Calculations on Zr₃NiRhCuAl₃ (space group P6̄) with r²SCAN yield a size of the Ni NMR quadrupolar coupling C_Q of 9.78 MHz, a highest zero-field quadrupole resonance frequency of the Ni nuclei of 4.89 MHz, a V_zz at the Rh nucleus of 19.5 ×10²¹ V/m², an asymmetry parameter of the electric field gradient at Rh of 0.00, a V_zz at the Cu nucleus of 1.79 ×10²¹ V/m² and an asymmetry parameter of the electric field gradient at Cu of 0.00.